First-principles data

ωB97M-V//ωB97X-D3(BJ) predicts that gas-phase negative ion formation via e⁻ + RhCl₄ → RhCl₃ + Cl⁻ (remark: not checked against measurements; a ground state's spin is unsure) has a thermochemical threshold at 0 K of -1.82 eV.
r²SCAN predicts that Be-doped InAs (F-43m, 5.6×10²⁰ cm⁻³, 3.12% of In sites substituted) (periodically repeated neutral impurity, at the pure host's r2SCAN+rVV10 lattice constants, SOC not included) (remark: the same calculation in HSE06 missed its lab check) has a blue shift of the absorption edge of 0.427 eV, a m*h,opt of 0.487 m_0 and an unscreened free-carrier plasma energy of 1.25 eV.
r2SCAN ΔSCF gives Ge on Si's site next to interstitial O in alpha-quartz SiO2 (P3221) (charge 0, atom: O with 1 O at 1.48 Å and 1 Ge at 1.77 Å, bonded to the defect's own O) (remark: such values missed their lab check) an O 1s binding energy shift with respect to the pristine bulk of 0.82 eV, an initial-state O 1s binding-energy shift with respect to the pristine crystal of 1.68 eV and a final-state term of the O 1s CLS (referenced to the defect-free bulk) of -0.86 eV.
harmonic transition-state theory on RPBE//rev-vdW-DF2 gives BHF* → BH* + F* on Mo(110) a lg(k_fwd/s⁻¹) at 200 °C of -0.9, a lg(k_fwd/s⁻¹) at 300 °C of 1.4, a lg(k_fwd/s⁻¹) at 400 °C of 3.1 and a common logarithm of the rate constant of the back reaction in s⁻¹ per site, at 300 °C and unit coverages of 4.3.
r2SCAN ΔSCF on r2SCAN+rVV10 geometries predicts that a surface Si atom (bonded to 3 Si, and to Si of the adsorbate; 1.8 Å below the adsorbate-free surface's top heavy atom) beside reacted Si2H6 (split into ClH3Si (with Cl from the slab, with no bond to the surface) and SiH3 (on Si)) on Cl/Si(100)-(2×1) (1 ML, one Cl per dimer atom) (adsorption density 0.85 nm⁻²) (remark: its lab check passed, but had no case like this; other products may be lower) has a Si 2p3/2 binding energy (referenced to the vacuum level of the adsorbate-free surface, calibrated to one measured line) of 104.91 eV, a Si 2p3/2 binding energy shift relative to the substrate peak of -0.01 eV, a ΔBE_initial(Si 2p3/2) vs. substrate peak of -0.12 eV and a final-state contribution to the Si 2p3/2 core-level shift relative to the substrate peak of 0.11 eV.
transition-state theory on rev-vdW-DF2//r2SCAN+rVV10 gives the reaction MoCl5 → MoCl4* + Cl* at a full inhibitor layer of 1-octanethiol (bound by OctSH + OH* → C8H17S* + H2O; 4.5 per nm²) on OH-terminated amorphous Al₂O₃ (7.2 OH nm⁻²) (cell footprint 1.11 nm², gas pressure set to 10 Pa) (remark: not checked against measurements; from a constrained structure, not a true saddle; one patch of a glass that a learned potential made; the slab has a lower form; with estimated vibrations) a log10[k(400 °C)/s⁻¹] for the adsorbed precursor state reacting of -11.6.
RPBE//r2SCAN+rVV10 gives the reaction Hf* + F* + Hacnac(g) → Hf(acnac)* + HF(g) (acnac = 4-iminopent-2-en-2-olate) at a top Hf atom (originally bonded to 6 F) on HfF4(100) (1.52 nm² cell) (remark: not checked against measurements) a ΔE of ligand uptake of 0.03 eV.
LAK on r2SCAN geometries gives an In atom (bonded to 5 O; 3.94 Å from the defect) at an O vacancy holding two H (charge 0; as two H on metals; the missing O was bonded to 3 Zn; nearest metals Zn at 1.6 Å, Zn at 2.1 Å, Zn at 2.3 Å, Zn at 3.1 Å and In at 3.7 Å) in amorphous InGaZnO4 (cooled at 270 K/ps) (remark: such values missed their lab check, which had only other elements; a learned potential made the glass) a nuclear quadrupole interaction constant C_Q(¹¹⁵In) of 282 MHz.
rev-vdW-DF2 predicts that the reaction Rh(acac)3(g) + 3/2 Al(CH3)3(g) → Rh(s) + 3/2 Al(acac)(CH3)2(g) + 3/2 Hacac(g) + 3/4 C2H4(g) (Hacac: acetylacetone (enol), acac: acetylacetonate) (remark: this method missed its lab check, putting depositions too far uphill) has an E_elec(products) − E_elec(reactants) of -3.01 eV, a ΔG_rxn (200 °C, each gas at 1 bar) of -3.97 eV, a ΔG_rxn (300 °C, each gas at 1 bar) of -4.16 eV and a ΔG_rxn (400 °C, each gas at 1 bar) of -4.34 eV.
scalar-relativistic PBE0 predicts that a two-atom system of uncharged Al and Cl in free space (spin treatment: unrestricted, state: lowest found) (remark: unlike r2SCAN's) has a Nα − Nβ at R = 0.6 Å of 0.00.
r2SCAN+rVV10//rev-vdW-DF2 gives splitting of chemisorbed CO₂ into adsorbed CO and an oxygen adatom on Al-terminated RuAl(100) (remark: the same calculation in rev-vdW-DF2 missed its lab check) an ETS − EIS, with the adsorbed reactant as initial state of 1.18 eV and a TS energy vs. gas-phase reactant of -0.60 eV.
PBEsol on r2SCAN+rVV10 geometries predicts that a free-standing (1̄11) slab of monoclinic (P21/c) HfO₂ with 6 cation layers (bare, doped with 1 N for O and 1 F for O per 44 Å² cell, dopants in the outermost cation layer) (remark: not checked against measurements) has a solution energy (taking up HF and NH3 and giving off H2O) of 0.851 eV per N and a dopant-induced shift in the vacuum-level step ΔE_vac (dopant side minus far side) of -0.41 eV.